Simulation summary

BaSrNb4O12 (No. 10) by GGA-PBEsol (remark: doubtful) -> harmonic mean of the directional hole effective masses 1.739 m_e
Cu2HfSe3 (No. 12) by r²SCAN -> harmonic mean of the directional hole effective masses 0.510 m_e
MgBeCd4Se2Te4 (C2) by PBEsol+D3(BJ) -> harmonic mean of the directional hole effective masses 0.217 m_e
NaLiCdTiO4 (No. 82) by GGA-PBEsol -> harmonic mean of the directional hole effective masses 2.728 m_e, G_VRH 23.69 GPa, modulus of elasticity (Hill average) 63.56 GPa, C11 107.5 GPa, C12 52.35 GPa, C13 60.74 GPa